compound	case	method	centre-to-ligand Cl–O distance [Å]	∠O–Cl–O [deg]
gaseous ClO2	name: chlorine dioxide	ωB97X-D3(BJ)	1.462	116